LiTiCoSn (space group F-43m, cubic)
functional: optPBE-vdW
formation energy: -0.42 eV per atom

K2MnI6 (space group Fm-3m)
functional: HSEsol
largest spin moment on one atom: 4.029 μB

BaSrScBiO6 (space group R3, rhombohedral)
functional: LDA
remark: doubtful: it includes the strain energy of another functional's geometry
formation energy: -2.79 eV per atom

SrIr2B2 (space group Fddd, orthorhombic)
functional: SCAN
density of states within about 0.2 eV of the Fermi level: 0.168 states/eV per atom

In3Te4 (space group R-3m), -3% uniaxial strain along [0001]
functional: rVV10
density of states within about 0.2 eV of the Fermi level: 0.298 states/eV per atom
energy relative to the unstrained cell: 2.823 meV/atom
uniaxial stress, positive in tension: -0.858 GPa

ordered CsAl0.5Ga0.5C2O6 (space group P-1, triclinic), -1% uniaxial deformation along [100]
functional: RS-DDH
calculated band gap: 7.98 eV

V2MoCrN4 (space group P-6m2, hexagonal)
functional: r²SCAN
volume: 8.8 Å³ per atom

LiAgAl2Se4 (space group I-42m, tetragonal)
functional: TASK
electron effective mass: 0.27 electron masses

Ba2UAg2S5 (space group C2/m)
functional: GGA-PBEsol
formation energy: -1.36 eV per atom

LiBaSbICl5 (space group P1, triclinic)
functional: GGA-PBEsol
electron effective mass: 0.71 electron masses

Au2CdSiS2Se2 (space group C2, monoclinic)
functional: mBJ
hole mass (harmonic mean over directions): 0.853 m_e

W2VSnS8 (space group Imm2, orthorhombic), -0.75% (010) biaxial strain
functional: r²SCAN+D3(BJ)
lattice constant a: 3.242 Å
lattice constant b: 24.55 Å
lattice constant c: 5.655 Å
density: 5.858 g/cm³
mean distance to the nearest neighbour: 2.412 Å
shortest distance from S to its first shell of neighbours: 2.373 Å

C14H20MnN2O10 (space group P-1)
functional: mTASK
largest spin moment on one atom: 4.725 μB

MAX-phase Ti2GaC, +3% (11-20) biaxial strain
functional: SevenNet-0 (machine-learned potential)
energy relative to the unstrained cell: 18.50 meV/atom
mean in-plane stress, positive in tension: 6.899 GPa

ordered YSc0.5Ga0.5N2 (space group Pmmm, orthorhombic)
functional: HSE
calculated band gap: 1.55 eV

Ag3In (space group I4/mmm, tetragonal), -0.8% uniaxial deformation along [001]
functional: mBEEF
density of states within about 0.2 eV of the Fermi level: 0.274 states/eV per atom
mean Fermi velocity: 13.59 10⁵ m/s
energy relative to the unstrained cell: 0.105 meV/atom
uniaxial stress, positive in tension: -0.267 GPa

Ca6SnSiO2 (space group P4/mmm), -2.4% biaxial strain in the (110) plane
functional: SevenNet-l3i5 (machine-learned potential)
volume: 21.3 Å³ per atom

KGdTe2 (space group R-3m, rhombohedral)
functional: MACE-MPA-0 (machine-learned potential)
formation energy: -1.45 eV per atom

Ti2CoZn (space group P4/mmm, tetragonal)
functional: HSE
remark: without LO-TO splitting
highest zone-center phonon: 297 cm⁻¹

Ta11Cr (space group Cmmm, orthorhombic), +0.8% (001) biaxial strain
functional: r²SCAN
volume: 17.7 Å³ per atom

Nb3MoAl2B2 (space group P3m1)
functional: TPSS
volume: 14.9 Å³ per atom

SrZrO3 (strontium zirconate) (space group Pnma, orthorhombic), +2.4% strain along the [100] axis, no transverse cell relaxation
functional: CAM-B3LYP
calculated smallest direct gap: 8.504 eV
energy relative to the unstrained cell: 6.815 meV/atom
uniaxial stress, positive in tension: 6.449 GPa

ZrTi2Si2 (space group P4/mbm, tetragonal)
functional: OFR2
density of states within about 0.2 eV of the Fermi level: 0.784 states/eV per atom

Co6PtNi (space group C2/m)
functional: PET-OMat-S (machine-learned potential)
volume: 11.5 Å³ per atom

TaB (tantalum monoboride) (space group Fm-3m, cubic), keeping the TaC lattice
functional: PET-OMAD-S (machine-learned potential)
longitudinal speed of sound in a polycrystal: 6.478 km/s
transverse speed of sound in a polycrystal: 3.791 km/s
elastic Debye temperature: 563.7 K

H2Ca2O3 (space group P-3m1), +1.6% uniaxial strain along [11-20], other dimensions held
functional: rev-vdW-DF2
electron effective mass: 0.52 electron masses

ScAlSi2 (space group P-3m1, trigonal)
functional: SevenNet-l3i5 (machine-learned potential)
volume: 18.3 Å³ per atom

Ta4Mo3Ir (space group Pmmm, orthorhombic), +2.4% (001) biaxial strain
functional: GGA-PBEsol
density of states within about 0.2 eV of the Fermi level: 0.567 states/eV per atom
energy relative to the unstrained cell: 21.09 meV/atom
mean in-plane stress, positive in tension: 8.349 GPa

Ti2PtAl3 (space group P63/mmc, hexagonal), +1% (0001) biaxial strain
functional: MACE-MPA-0 (machine-learned potential)
energy relative to the unstrained cell: 1.868 meV/atom
mean in-plane stress, positive in tension: 1.868 GPa

ZrWGe2Si2 (space group C2/m, monoclinic), external pressure of 2.5 GPa
functional: r²SCAN
lattice constant a: 8.853 Å
lattice constant b: 3.301 Å
lattice constant c: 6.847 Å
density: 8.484 g/cm³
mean distance to the nearest neighbour: 2.672 Å
mean distance from the Zr site to its 10 nearest neighbours: 2.819 Å

RbLuTe2 (space group P63/mmc, hexagonal)
functional: r²SCAN+SOC
electron effective mass: 0.47 electron masses

GeCl2F3I (space group Cmce), at 0.5 GPa
functional: r²SCAN+D3(BJ)
volume: 22.0 Å³ per atom